{"compound": "GaIn₃N₄", "space_group": "Cm", "system": "neutral native gallium interstitial (Gaᵢ), 32-site supercell, all Δμ = 0 relative to the elemental phases", "method": "SOGGA11", "remark": "doubtful: it includes the strain energy of another functional's geometry", "formation energy [eV]": 4.12}
{"compound": "Ir₃Zn", "space_group": "Imm2", "system": "(100) facet, 4.1 Å slab", "method": "DFT-LDA", "WF [eV]": 4.68}
{"compound": "GaNiZr₄", "space_group": "I422", "system": "(100) facet, 13.3 Å slab", "method": "hybrid DFT (HSE06)", "remark": "doubtful: it includes the strain energy of another functional's geometry", "E_surf [J m⁻²]": 1.93}
{"compound": "BaPt2AsSb", "space_group": "P21/m", "system": "(010) surface, 4.6 Å film", "method": "hybrid DFT (HSE06)", "remark": "doubtful: it includes the strain energy of another functional's geometry", "E_surf [J m⁻²]": 0.57}